InGaAlAs3 [P3m1], Si substituting for Ga, 1 in 4 by r²SCAN → cell parameter a 4.125 Å, c-axis lattice parameter 10.05 Å, average of the 4 shortest interatomic distances from the doping site 2.433 Å, per-atom volume change ΔV/V_0 0.324 %
HgZnSeSO8 [Pm], N substituting for O (site 2 of 6), 1 in 16 by HSE06@PBE → computed HOMO-LUMO gap 2.010 eV, M_tot per cell 1 μB, highest spin magnetic moment among all atomic sites 0.303 μB
NiPS3 (nickel thiophosphate) [C2/m, monoclinic], 2D sheet, 1L nanosheet by PBE+D3(BJ) (remark: not the ground state) → average nearest-neighbour interatomic distance 2.124 Å, thickness excluding van der Waals radii 3.054 Å, cell parameter a 5.765 Å
MnNiTe2 [R-3m, rhombohedral] by PBEsol → net spin moment 0.8 μB/atom
(11-20) CoNiAsSb surface [P3m1, trigonal], 5.6 Å thick film by PBE (remark: doubtful: it includes the strain energy of another functional's geometry) → surface energy σ 1.1 J/m^2
Ge2BiSbTe4Se [Cm, monoclinic] by HSEsol → computed electronic band gap 0.2 eV
Ta2Nb2V2C5N [Pm, monoclinic] by PET-OMat-S (machine-learned potential) → atomic volume 11 Å³ per atom
HfZrCN [R3m, rhombohedral], titanium atom occupying a zirconium lattice site, 1 in every 7 substituted by r²SCAN → density of states within about 0.4 eV of the Fermi energy 0.237 states/eV per atom